First-principles data

Q: What does r2SCAN+U give for BiCoPtO6 (P-31c)?
A: The electrons per atom (filled shells, Pt 5d) is 7.4, the band centre from the Fermi level (filled shells, Pt 5d) is -4.27 eV, the electrons per atom (filled shells, O 2p) is 4.9 and the band centre from the Fermi level (filled shells, O 2p) is -3.63 eV.

Task: estimate the r2SCAN+U result for Na2AgPuI6 (R3).
Answer: electrons per atom (filled shells, Ag 4d) 10, band centre from the valence band top (filled shells, Ag 4d) -2.56 eV, electrons per atom (filled shells, Pu 6d) 2.0, electrons per atom (filled shells, Pu 5f) 5.3, band centre from the valence band top (filled shells, Pu 5f) -1.00 eV and electrons per atom (filled shells, I 5p) 5.4

Q: What does r2SCAN+rVV10 give for La5S8 (I-4)?
A: The electrons per atom (filled shells, La 5d) is 1.8, the electrons per atom (filled shells, La 4f) is 0.2, the band centre from the Fermi level (filled shells, La 4f) is -1.49 eV, the electrons per atom (filled shells, S 3p) is 4.7 and the band centre from the Fermi level (filled shells, S 3p) is -1.95 eV.

Q: What does r2SCAN give for ScZrW4 (F-43m)?
A: The electrons per atom (filled shells, Sc 3d) is 1.7, the band centre from the Fermi level (filled shells, Sc 3d) is -1.27 eV, the electrons per atom (filled shells, Zr 4d) is 3.0, the band centre from the Fermi level (filled shells, Zr 4d) is -1.41 eV, the electrons per atom (filled shells, W 5d) is 5.0 and the band centre from the Fermi level (filled shells, W 5d) is -2.09 eV.

Task: estimate the r2SCAN result for NiPdPtZn (I-4m2).
Answer: electrons per atom (filled shells, Ni 3d) 8.7, band centre from the Fermi level (filled shells, Ni 3d) -2.08 eV, electrons per atom (filled shells, Pd 4d) 9.4, band centre from the Fermi level (filled shells, Pd 4d) -3.24 eV, electrons per atom (filled shells, Pt 5d) 9.2 and band centre from the Fermi level (filled shells, Pt 5d) -3.39 eV

Task: estimate the r2SCAN result for SrCoSn2 (Cmcm).
Answer: electrons per atom (filled shells, Co 3d) 7.9, band centre from the Fermi level (filled shells, Co 3d) -1.81 eV, electrons per atom (filled shells, Sn 5s) 1.5, band centre from the Fermi level (filled shells, Sn 5s) -7.37 eV, electrons per atom (filled shells, Sn 5p) 3.2 and band centre from the Fermi level (filled shells, Sn 5p) -2.42 eV

Task: estimate the r2SCAN+U result for Mn3FeO8 (P6_3mc).
Answer: electrons per atom (filled shells, Mn 3d) 4.8, band centre from the valence band top (filled shells, Mn 3d) -4.07 eV, electrons per atom (filled shells, Fe 3d) 5.6, band centre from the valence band top (filled shells, Fe 3d) -5.70 eV, electrons per atom (filled shells, O 2p) 4.9 and band centre from the valence band top (filled shells, O 2p) -3.10 eV

Task: estimate the r2SCAN result for CaLa2SiN (P4/mmm).
Answer: electrons per atom (filled shells, N 2p) 4.1 and band centre from the Fermi level (filled shells, N 2p) -3.35 eV

Q: What does r2SCAN give for NaSCN (Pnma)?
A: The electrons per atom (filled shells, C 2p) is 2.1, the band centre from the valence band top (filled shells, C 2p) is -4.06 eV, the electrons per atom (filled shells, N 2p) is 3.8, the band centre from the valence band top (filled shells, N 2p) is -3.36 eV, the electrons per atom (filled shells, S 3p) is 4.4 and the band centre from the valence band top (filled shells, S 3p) is -2.01 eV.

Q: What does r2SCAN+U give for In3UBr7 (P1)?
A: The electrons per atom (filled shells, In 5s) is 1.9, the band centre from the valence band top (filled shells, In 5s) is -2.38 eV, the electrons per atom (filled shells, In 5p) is 0.9, the electrons per atom (filled shells, U 6d) is 2.2, the electrons per atom (filled shells, U 5f) is 2.8 and the band centre from the valence band top (filled shells, U 5f) is -1.25 eV.

Q: What does r2SCAN give for Rb2NaYbF6 (R-3)?
A: The electrons per atom (filled shells, Rb 4p) is 5.9, the band centre from the valence band top (filled shells, Rb 4p) is -8.97 eV, the electrons per atom (filled shells, Yb 5d) is 1.1, the band centre from the valence band top (filled shells, Yb 5d) is -3.54 eV, the electrons per atom (filled shells, Yb 4f) is 13 and the band centre from the valence band top (filled shells, Yb 4f) is -1.08 eV.

Task: estimate the r2SCAN result for BaMg3Ag2 (C2/m).
Answer: electrons per atom (filled shells, Ba 5p) 6.0, band centre from the Fermi level (filled shells, Ba 5p) -14.18 eV, electrons per atom (filled shells, Ag 4d) 9.9 and band centre from the Fermi level (filled shells, Ag 4d) -5.19 eV